DFT results

1. C2GePb2Sn (space group No. 156): DFT-r2SCAN crystal density 7.935 g cm⁻³, mean NN distance 2.318 angstrom, a 3.527 angstrom, cell length c 12.23 angstrom, average distance from the Pb site to its first coordination shell 2.286 angstrom
2. Br3Cl3STl2 (space group No. 42): LC-ωPBE θ_D from elastic constants 137.2 K
3. AlIn3P3Sb (space group No. 25), +3% biaxial strain parallel to (100), zero out-of-plane strain: DFT-PBEsol (remark: without LO-TO splitting) highest Γ-point phonon frequency 345 1/cm
4. Ca3K2Rb2Sb4Sr (space group No. 42): DFT-PBEsol polycrystalline shear wave velocity 1.629 km/s, θ_D from elastic constants 158.3 K
5. Fe2GaTa (space group No. 225): MS2 E_form -0.41 eV per atom
6. LaNa2SbTe4 (space group No. 10): DFT-PBEsol polycrystalline shear wave velocity 1.751 km/s, θ_D from elastic constants 182.2 K
7. InS2Y (space group No. 166): SOGGA θ_D from elastic constants 284.0 K
8. Cu4HfHg (space group No. 216): DFT-r2SCAN E_form -0.14 eV per atom
9. Be2Cd3STe4 (space group Imm2): DFT-PBEsol harmonic average of the effective mass of holes over crystal directions 0.436 m_0, polycrystalline shear modulus in the Voigt-Reuss-Hill approximation 22.09 GPa, polycrystalline Young's modulus (Hill) 57.78 GPa, largest normal-mode wavenumber at the simulation cell's Brillouin-zone center 526.0 1/cm, enthalpy of mixing ΔH_mix from the Imm2 end members Be5STe4 and Cd5STe4 17.46 meV per atom, Poisson's ratio ν_H in the Hill approximation 0.308
10. NiSn (space group No. 194), keeping the AuSn lattice: DFT-HSE06 calculated bandgap energy 0.00 eV
11. MoNb2O8 (space group No. 1), biaxially strained by +1.6% in the (001) plane: DFT-r2SCAN longest O bond length in the first coordination shell 2.152 angstrom, lattice strain Δd/d_0 of the (001) planes -1.109 %
12. C4SiTaV2 (space group No. 156), at 4.5 GPa: PET-OMat-S (machine-learned potential) (remark: without LO-TO splitting) highest Γ-point phonon frequency 712 1/cm